Formula  Space group  System  Functional  Remark  Result
amorphous In-Ga-Zn-O (In:Ga:Zn = 3:1:1)  -  Zn atom (bonded to 4 O; 3.97 Å from the defect) at an O vacancy holding one H (charge +1; as H on metal; the missing O was bonded to 2 In and 2 Zn; nearest metals Zn at 1.9 Å, Zn at 1.9 Å, In at 2.1 Å, In at 2.5 Å and Zn at 3.7 Å)  r2SCAN  not checked against measurements; a learned potential made the glass; without the cell's charged background, about 0.2 eV higher per unit of positive charge; with the core hole its sign may differ  Zn 1s binding energy shift in the initial-state approximation, relative to the Zn mean in the pristine film -0.02 eV; Zn 1s BE shift (initial state only, same atom, defective minus pristine) 0.04 eV
amorphous HfO2 surface with an F coverage of 6.7 nm⁻²  -  etch step *HfF4 + HCl(g) → *HfF4-Cl + H (on 1 O), where Cl is shared with Hf (HCl splitting its H-Cl bond), Hf site with initial d(Hf–O) = 1.96, 2.03, 2.03 Å and d(Hf–F) = 2.16, 2.18, 2.25, 2.43 Å, 1.19 nm² supercell  rev-vdW-DF2//r²SCAN+rVV10  not checked against measurements; one patch of a glass that a learned potential made; one site of one small amorphous model; other bonds change too; the product isn't quite the equation's; the surface is metastable, as it has a lower form  reaction energy relative to the separated reactants -0.97 eV
the reaction Si2Cl6* → 2 SiCl3* on Si-terminated C54-TiSi2(111) precovered with 3.7 CH3CH(CH3)O per nm²  -  1.36 nm² cell  harmonic transition-state theory on RPBE//rev-vdW-DF2  the surface itself rearranges; the barrier may be too high, as the path starts above the reactants' lowest state; the layer rearranges into a higher form than its reference, and a lower one may exist; only an estimate, as no saddle converged; may be too fast, as any rise to the separated fragments isn't counted; the reactant is unbound in this method, so this means little  log10(k1/s⁻¹), forward step, T = 200 °C -19.1; log10(k1/s⁻¹), forward step, T = 300 °C -13.5; log10(k1/s⁻¹), forward step, T = 400 °C -9.6
a-InGaZnO4 model prepared by cooling at 3 K/ps  -  O atom (bonded to 1 In, 1 Ga and 1 Zn; 2.75 Å from the defect) at an O vacancy holding one H (charge -1; as H on metal; the missing O was bonded to 1 In, 1 Ga and 1 Zn; nearest metals Ga at 1.6 Å, In at 1.9 Å, Zn at 1.9 Å, Ga at 3.2 Å and In at 3.5 Å)  LAK on r²SCAN geometries  such values missed their lab check; a learned potential made the glass; metals trap two of the electrons, and in HSE06 such forms are almost never as stable as charge +1; includes a lasting rearrangement of the glass  nuclear quadrupole coupling constant C_Q of ¹⁷O 4.26 MHz
interstitial boron just below the Al/Co-terminated (110) surface of CoAl  -  1.5 B/nm², most stable site at depth ≤ 2.15 Å  rev-vdW-DF2  run without spin, though it may be magnetic; a host atom moved far off its site  signed vertical distance of B above the clean slab's top atoms -0.79 angstrom; nearest B–Co separation 1.94 angstrom; nearest B–Al separation 2.11 angstrom; atoms-in-molecules (AIM) charge of boron -0.79 e
an extra H atom in amorphous Ta75Si25  -  in one cell, at the most stable site, with nearby atoms Ta 1.96, Ta 1.96, Ta 2.03, Ta 2.04 Å away, without zero-point energy  r2SCAN  this method missed its lab check on diffusion barriers; a learned potential made the glass  solution energy E_sol at the lowest-energy site (per atom, referenced to H2 gas) -0.45 eV
alpha-Al2O3  R-3c  substitutional Si impurity at the Al site next to a substitutional Ge impurity at the Al site (SiAl–GeAl), charge -1, spin 1/2, about C3 symmetry, nucleus: O with 3 Al at 1.80 to 1.87 Å and 1 Ge at 2.04 Å, 2.04 Å from the atom with the most spin, mean of 3 alike  HSE06  this charge is never the stable one  l = 1 component of the spin population in the atom's PAW sphere 0.008 electrons
β-Si3N4(10-10) with 4.5 NH2 and 4.5 NH per nm²  -  etch step (*N)2Si(OH)2 + H2O(g) + H2O(g) → (*N)Si(OH)3 + *NH + H2O(g) (H2O breaking the Si-N back bond, with a second H2O as the proton's relay; once the site has reacted with 1 H2O), 1.32 nm² cell  rev-vdW-DF2//r²SCAN+rVV10  r2SCAN+rVV10 missed its lab check on barriers  ΔE‡ relative to the adsorbed reactants 2.43 eV; TS energy relative to isolated reactants 1.07 eV; backward activation energy Ea,b (adsorbed products as reference) 1.66 eV
hydroxylated monoclinic ZrO2 (001) surface with 7.5 bridging OH/nm², after uptake of 3.7 HF/nm²  -  1.07 nm^2 surface supercell  r²SCAN+rVV10  -  change in vacuum level on surface modification, aligned to the potential in the slab interior 0.30 eV
gaseous Co(vtms)(CO)(NO)  -  name: carbonyl(nitrosyl)(vinyltrimethylsilane)cobalt  binary-encounter-Bethe (BEB) theory on G0W0 levels//ωB97X-D3(BJ)  not checked against measurements; spin-contaminated  electron-impact total ionization cross section (TICS) at 8 eV 0.00151 Å²; electron-impact total ionization cross section (TICS) at 10 eV 0.482 Å²; electron-impact total ionization cross section (TICS) at 12 eV 1.46 Å²; electron-impact total ionization cross section (TICS) at 15 eV 3.73 Å²; electron-impact total ionization cross section (TICS) at 20 eV 9.48 Å²; electron-impact total ionization cross section (TICS) at 30 eV 18.3 Å²
N substituting for Si near the interface between HfO2 and Si(001)  -  bottom interface Si(001)/HfO2, no. 2, 8.2 Å on the Si side  HSE06  one site in one model; this method missed its lab check  (+1/0) charge transition level above the Si VBM 0.38 eV; (0/-1) charge transition level above the Si VBM 0.94 eV
a-In-Zn-O (cation ratio In:Zn = 1:2)  -  O vacancy (charge +2)  r2SCAN  not checked against measurements; a learned potential made the glass; without the cell's charged background, about 0.2 eV higher per unit of positive charge; with the core hole its sign may differ; some sites aren't minima in HSE06; some sites include a lasting rearrangement of the glass  initial-state ΔEB(O 1s) (mean for the defect's O neighbors within 4 Å, referenced to the same atoms in the defect-free cell, averaged over 31 sites) 0.18 eV; initial-state ΔEB(O 1s) (mean for the defect's O neighbors within 4 Å, referenced to the same atoms in the defect-free cell, lowest of 31 sites) -0.04 eV; initial-state ΔEB(O 1s) (mean for the defect's O neighbors within 4 Å, referenced to the same atoms in the defect-free cell, highest of 31 sites) 0.41 eV
reaction cyclo[CH2CHCHCHCHCH]* → C6H6* + H* on Si/Ti-terminated Ti5Si3(0001)  -  -  harmonic transition-state theory on r²SCAN+rVV10//rev-vdW-DF2  the same calculation in rev-vdW-DF2 missed its lab check on barriers; run without spin, with rev-vdW-DF2's change with spin added; the program warned about an electronic state  log10(k1/s⁻¹), forward step, T = 200 °C 7.7; log10(k1/s⁻¹), forward step, T = 300 °C 8.7; log10(k1/s⁻¹), forward step, T = 400 °C 9.5; log10 of the backward rate constant in site⁻¹ s⁻¹ at 300 °C and unit coverages -4.4
H2O* + O* → 2 OH* on Mo(110) with 8.0 O·nm⁻² preadsorbed  -  cell cross-section 1.12 nm^2  r²SCAN+rVV10//rev-vdW-DF2  the same calculation in rev-vdW-DF2 missed its lab check on clean surfaces' barriers; the layer rearranges into a higher form than its reference, and a lower one may exist  activation energy relative to the separately adsorbed reactants 0.46 eV; activation barrier for the back reaction starting from separately adsorbed products 0.77 eV; difference in gas-referenced transition-state energy between the covered and clean surfaces (covered − clean) 0.61 eV
zinc-blende SiGe  F-43m  Ag on Si's site, an ordered alloy, charge -2, spin 1/2, about C1 symmetry, nucleus: Ge with 4 Si at 2.40 to 2.41 Å, 3.89 Å from the atom with the most spin  DD-PBE0 on HSE06 geometries  the isotropic part lacks core polarization  ⁷³Ge Fermi contact hyperfine interaction -12.6 MHz; b(⁷³Ge) (hyperfine tensor with A∥ = a + 2b) -1.73 MHz
pristine ruthenium (0001) surface  -  one impact of a neutral 5 eV Cl atom, 0° off normal, aimed 0.1 Å from the uppermost Ru, initial line of flight 0.10 Å from top Ru and 1.48 Å from Ru at depth 2.0 Å, T_sub = 0 K, depth w.r.t. the uppermost host atom (+ below, − above)  r²SCAN molecular dynamics  one trajectory, not a mean  kinetic energy of the projectile at t = 75.5 fs 1.44 eV; kinetic energy of the projectile at t = 101.3 fs 0.74 eV; kinetic energy of the projectile at t = 181.7 fs 0.10 eV; kinetic energy of the projectile at t = 262.1 fs 0.71 eV; kinetic energy of the projectile at t = 334.1 fs 0.84 eV; kinetic energy of the projectile at t = 392.2 fs 0.81 eV
α-quartz SiO2(0001) with 9.7 F per nm²  -  etch step (*O)SiF3 + *Si-F → *O-*Si + SiF4(g) (SiF4 leaving, with a neighbour's F; once the site has reacted with 1 HF), 1.44 nm² cell  HSE06-D3(BJ)//r²SCAN+rVV10  not checked against measurements  reaction energy to the adsorbed final state, before desorption 2.27 eV
the reaction CH3* → CH2* + H* on Ir(100)  -  -  RPBE//rev-vdW-DF2  not checked against measurements  ΔEr (each adsorbed species calculated separately) -0.36 eV
a-In-Ga-O (cation ratio In:Ga = 1:2)  -  Ga atom (bonded to 4 O; 2.56 Å from the defect) at an O vacancy holding one H (charge +1; as H on metal; the missing O was bonded to 1 In and 2 Ga; nearest metals Ga at 1.7 Å, In at 2.0 Å, Ga at 2.6 Å, Ga at 3.3 Å and In at 3.4 Å)  r2SCAN  such values missed their lab check; a learned potential made the glass  quadrupole interaction constant C_Q of the ⁷¹Ga nucleus 32.7 MHz; EFG tensor asymmetry 0.31
homogeneous gas reaction in which RuCl2(CO)2 oxidatively adds CH4 to afford RuH(CH3)Cl2(CO)2  -  -  r²SCAN-D4//ωB97X-D3(BJ)  the same calculation in ωB97M-V missed its lab check on activation energies; a lower saddle may exist  relative enthalpy ΔH of the singlet TS in step 2 of 2 at 298 K (separated reactants as zero) 116.3 kJ/mol
amorphous HfAl2O5  -  one Ar atom, at one cell's bottleneck, centred 1.09 Å from the nearest atom of the undisturbed glass, closest contact Ar to O 2.43 Å  transition-state theory on r²SCAN+rVV10  not checked against measurements; a learned potential made the glass; bonds of the glass change; one of the path's saddles is unconfirmed, so the barrier may be too low; uncertain by an order of magnitude or more; a real film may be far more permeable  log_10 of the 25 °C dilute-gas permeability through that cell, expressed in mol s⁻¹ m⁻¹ Pa⁻¹ -108.0; log_10 of the 200 °C dilute-gas permeability through that cell, expressed in mol s⁻¹ m⁻¹ Pa⁻¹ -73.4; log_10 of the 400 °C dilute-gas permeability through that cell, expressed in mol s⁻¹ m⁻¹ Pa⁻¹ -55.9
Ge(100)-(2×1):H with one H per dimer atom  -  etch step (*Ge)2(*GeH)Ge(OH) + H2O(g) + NH3(g) → (*Ge)(*GeH)Ge(OH)2 + *GeH + NH3(g) (H2O breaking the Ge-Ge back bond, with NH3 as the proton's relay), supercell cross-section 1.28 nm²  r²SCAN+rVV10  its k-points omit Γ, so the gap may be too wide  theoretical Eg of the thin slab before reaction, surface states included 1.39 eV; theoretical HOMO–LUMO gap of the thin slab at the transition state, including surface states 1.30 eV; theoretical band gap Eg of the thin slab after reaction (surface states included, any gas-phase product removed) 1.40 eV
4H-SiC  -  H in an interstitial position next to a substitutional Cl impurity at the C site (H_i–Cl_C), at a hexagonal (h) C lattice site, total spin moment 0 μB in the 0 charge state and 1 μB in the -1 charge state  HISS  a lower electronic state was found; the carrier changes its orbital on the way; depends on the cell's size; such barriers missed their lab check, and real ones can be far lower  classical electron capture barrier at charge 0 from the configuration coordinate diagram 0.06 eV; Marcus activation energy for electron capture by the defect in charge state 0 0.05 eV
IrCl(CO)3* → Ir(CO)3* + Cl* on Si-terminated IrSi(011) (b < a < c) with 7.6 I nm⁻² preadsorbed  -  cell cross-section 1.57 nm^2  RPBE//rev-vdW-DF2  the saddle has no imaginary mode on a rigid slab; the layer rearranges into a higher form than its reference, and a lower one may exist  apparent activation energy relative to the gas-phase reactant 3.91 eV